At the r2SCAN molecular dynamics level, the recoil ejection of F from the surface of F/Si(100) at a coverage of 8.5 nm⁻² (substrate initially bare with p(2×2) buckled dimers) (6.833 eV F recoil perpendicular to and away from the surface, outermost site, 1 F–Si surface bond, cell area 1.18 nm², 0 K, one run) shows a magnetic moment within the F's atomic spheres (at 6.78 fs) of 0.00 μB, a magnetic moment within the F's atomic spheres (at 15.08 fs) of 0.00 μB, a magnetic moment within the F's atomic spheres (at 25.89 fs) of 0.38 μB, a magnetic moment within the F's atomic spheres (at 37.49 fs) of 0.53 μB, a magnetic moment within the F's atomic spheres (at 54.84 fs) of 0.59 μB and a magnetic moment within the F's atomic spheres (at 74.4 fs) of 0.62 μB.